| formula | space group | system | theory | remark | result |
|---|---|---|---|---|---|
| Hf3Te2 | I4/mmm, No. 139 | sheet, 2-layer-thick film | r²SCAN+rVV10 | - | theoretical VBM–CBM gap 0.0 eV |
| WMoRu5Co | Amm2, No. 38 | Ga_{Co} defect, substitution level 1/4 | BEEF-vdW | - | density of states N(E) averaged over approximately EF ± 0.4 eV 0.856 states/eV per atom |
| PdAu14In | Amm2, No. 38 | V_{Au}⁰ defect (site 1 of 7), 32-atom supercell, referenced to the pure elements | r2SCAN | - | E_f 0.4 eV |
| AgCu4Al3 | Pmma, No. 51 | Ag_{Al}⁰ defect (site 1 of 3), 32-atom supercell, referenced to the pure elements | PBEsol | - | E_f 0.5 eV |
| ScZrCoSi2 (010) surface | C2/m, No. 12 | 7.7 Å thin film | HSE06 | doubtful: it includes the strain energy of another functional's geometry | surface formation energy 2.5 J/m² |
| D022 VAl3 | - | Ca_{V} defect, substitution level 1/9 | HISS | - | density of states N(E) averaged over approximately EF ± 0.4 eV 0.161 states/eV per atom |
| CaTa2O6 | C2/m, No. 12 | Ta_{Ca}⁰ defect, 36-atom supercell | r2SCAN | - | average nearest-neighbor outward relaxation at the defect site -0.330 angstrom; greatest distance moved by any host atom 0.424 angstrom |
| ordered SiSbTe1.5S1.5 | P1, No. 1 | - | PBEsol+D3(BJ) | - | harmonic average of the effective mass of holes over crystal directions 0.570 mₑ |
| ordered Ba0.75Ca0.25 (11-20) surface | P-6m2, No. 187 | 8.4 Å thin film | vdW-DF3-opt2 | doubtful: a label or description may not fit the structure that was computed | work function 2.6 eV |
| PdNi5 (10-10) surface | P-3m1, No. 164 | 6.6 Å thin film | LDA | - | density of states N(E) averaged over approximately EF ± 0.2 eV 1.850 states/eV per atom; spin polarisation near the Fermi level -75.99 %; largest local spin magnetic moment μ_spin 0.814 μB |
| ordered LiBa0.5Sr0.25Ca0.25Bi | C2/m, No. 12 | - | LDA | - | G_VRH 28.55 GPa; isotropic Young's modulus in the Voigt–Reuss–Hill (VRH) scheme 67.66 GPa; max. Γ phonon freq. (computed cell) 381.6 cm⁻¹; Poisson's ratio (Hill) 0.185; longitudinal sound velocity vl (polycrystalline) 3.449 km/s; isotropic aggregate VS 2.145 km/s |
| PtPd3P | C2/m, No. 12 | Ag_{Pt} defect, substitution level 1/6 | PBEsol | - | density of states N(E) averaged over approximately EF ± 0.4 eV 0.442 states/eV per atom |
| BaFe2Si2 | I4/mmm, No. 139 | - | HSE12 | - | density of states N(E) averaged over approximately EF ± 0.2 eV 0.331 states/eV per atom |
| CuP2 | P2_1/c, No. 14 | H_{i}⁰ defect, supercell size: 24 atoms, chemical potential limit: Cu-rich | PET-OMAD-S (machine-learned potential) | - | E_f 1.0 eV |
| RuCoNi2 | P-6m2, No. 187 | - | PBEsol+DMFT | - | long-time d-shell moment in the paramagnet (maximum over sites) 1.043 μB; highest instantaneous on-site magnetic moment of the d electrons 1.710 μB |
| CuPtSb | F-43m, No. 216 | - | PBEsol | - | lowest Γ-point phonon frequency excluding acoustic modes (imaginary reported as negative) 137.7 cm⁻¹ |
| MgSc2Pt2 (100) surface | P4/mbm, No. 127 | 14.9 Å thin film | r2SCAN | - | work function 3.5 eV |
| Zr8NO2 (10-10) surface | P-3m1, No. 164 | 17.5 Å thin film | LDA | - | work function 2.8 eV |
| CoSe2 (100) surface | C2/m, No. 12 | 8.8 Å thin film | HSE03 | doubtful: it includes the strain energy of another functional's geometry | surface formation energy 0.7 J/m² |
| ordered GaTe0.25S0.75 | P3m1, No. 156 | As_{Te} defect, substitution level 1/4 | r²SCAN+D4 | doubtful | substitution energy E_sub 0.3 eV |
| Al6P5Sb | C2, No. 5 | - | HSE06 | - | theoretical direct band gap 1.808 eV |
| PtNiCu2Al6 | P3m1 | neutral Al vacancy (site 3 of 6), 30-atom cell | HSE06 | - | density of states N(E) averaged over approximately EF ± 0.4 eV 0.189 states/eV per atom |
| Ga2Al2N3As | P1, No. 1 | V_{Al}⁰ defect (site 2 of 4), 32-atom supercell | r2SCAN | - | density of states N(E) averaged over approximately EF ± 0.4 eV 0.049 states/eV per atom |
| InGaAlP3 (010) surface | Cc, No. 9 | 17.8 Å thin film | r2SCAN | - | EA 4.0 eV |
| PtB (11-20) surface | P-3m1, No. 164 | 9.2 Å thin film | HSE06 | - | density of states N(E) averaged over approximately EF ± 0.2 eV 0.193 states/eV per atom |
| TaSiGe2 | P-4m2 | - | r2SCAN | - | density 6.306 g/cm3; average nearest-neighbor distance 2.449 angstrom; mean nearest-neighbour (NN) distance of silicon for a coordination number of 4 2.417 angstrom; mean nearest-neighbour (NN) distance of tantalum for a coordination number of 4 2.543 angstrom |
| rock-salt HfN | - | Sb_{Hf} defect, substitution level 1/27 | MACE-MPA-0 (machine-learned potential) | - | substitution energy E_sub 7.4 eV |
| IrCoAl2 | P4/mmm | (110) surface, 8.3 Å film | r2SCAN | - | surface formation energy 2.3 J/m² |
| Ca2La3Ir2 (110) surface | C2/m, No. 12 | 3.7 Å thin film | vdW-DF2 | doubtful: it includes the strain energy of another functional's geometry | surface formation energy 0.9 J/m² |
| In2Ga5P7 | Cm | Hf substituting for In (site 2 of 2), 1 in 4 | MGGAC | doubtful: the moment doesn't fit the electron count, so bands are partly filled on this k-mesh | total spin moment ms of the cell 0.839 μB; largest local spin magnetic moment μ_spin 0.354 μB |
| CaSc2MoO6 | R3, No. 146 | Cl_{O} defect (4-fold site), substitution level 1/24 | r2SCAN | - | cell length a 5.437 angstrom; c lattice constant 14.65 angstrom; average distance from the impurity site to the 4 nearest atoms 2.489 angstrom |
| Na2LaSbTe3S | Pm, No. 6 | - | r2SCAN | - | harmonic average of the effective mass of holes over crystal directions 0.495 mₑ; G_VRH 15.15 GPa; isotropic Young's modulus in the Voigt–Reuss–Hill (VRH) scheme 38.47 GPa; Poisson's ratio (Hill) 0.270; longitudinal sound velocity vl (polycrystalline) 3.181 km/s; isotropic aggregate VS 1.786 km/s |